DFT results

crystal  case  theory  remark  minimum recoil energy for ejection [eV]  recoil-threshold to frozen-atom-removal energy ratio
H-terminated Si(111) (initially one H per surface Si) with 7.8 H atoms per nm² replaced by F  recoil ejection of F from the surface, T = 0 K, cell area A = 1.15 nm², outward recoil ⊥ surface, outermost F bound to 1 surface Si  r2SCAN molecular dynamics  this method missed its lab check on differences between elements' cohesive energies  6.67  1.17
rearranged form of bare β-Si3N4(0001)  recoil ejection of N from the surface, momentum imparted along the outward normal to the topmost atom, N, held to the surface by 2 N-Si bonds, 1.50 nm² surface cell at 0 K  r2SCAN molecular dynamics  not checked against measurements  8.59  1.15
pristine Mo(110) after an uptake of 4.8 Br atoms nm⁻²  recoil ejection of Br from the surface, momentum imparted along the outward normal to the topmost atom, Br, held to the surface by 3 Br-Mo bonds, 0.84 nm² surface cell at 0 K  r2SCAN molecular dynamics  this method missed its lab check on differences between elements' cohesive energies; the fragment may still share charge with the slab where its flight was stopped  4.23  1.03
pristine Cu(111) after an uptake of 1.5 Cl atoms nm⁻²  recoil ejection of CuCl from the surface, kick along the outward normal to the group CuCl as a whole with ligands that it shared with its neighbours, which has 9 Cu-Cu and 2 Cl-Cu bonds to the surface and whose Cu lies 1.84 Å below the highest atom, 0.66 nm² cell at 0 K  r2SCAN molecular dynamics  this method missed its lab check on differences between elements' cohesive energies; the threshold for a recoil of one of its atoms alone could be quite different  4.72  0.96